Within transition-state theory on r²SCAN+rVV10, the reaction CCTBA → Co2(CO)5(C6H10)* + CO* (CCTBA = dicobalt hexacarbonyl tert-butylacetylene) at a full inhibitor layer of aniline (bound by aniline → C6H6N* + ½ H2; 5.4 per nm²), less one molecule per cell, on bare Cu(111) surface (1.48 nm² cell, gas at 10 Pa) (remark: not checked against measurements; a higher saddle may lie on the way; a product has no bond to the surface, and might desorb; a surface atom is drawn up, over an unknown barrier; an unconfirmed saddle; with estimated vibrations) is found to have a log10 of the rate constant of the reverse reaction in s⁻¹ at 250 °C of 2.9.
Within transition-state theory on r²SCAN+rVV10, the reaction [C4H10O3Si]H* + HfCp(NMe2)3 → [C4H10O3Si]Hf(C5H5)(NMe2)2* + HNMe2 (HfCp(NMe2)3 = (cyclopentadienyl)tris(dimethylamido)hafnium) at a full inhibitor layer of butyltrihydroxysilane (bound by Si(nBu)(OH)3 → SiC4H11O3* + ½ H2; 5.4 per nm²), less one molecule per cell, on bare W(110) surface (1.48 nm² cell, gas at 10 Pa) (remark: not checked against measurements; a product has no bond to the surface, and might desorb; an unconfirmed saddle; the reference layer relaxed to a lower form; with estimated vibrations) is found to have a log10 of the rate constant of the reverse reaction in s⁻¹ at 250 °C of 6.1.